DFT results

compound & symmetry & theory & ΔH$_{f}$ [eV per atom] \\
\hline
InGa4Sb3As2 & R3m & PET-OMAD-S (machine-learned potential) & -0.1 \\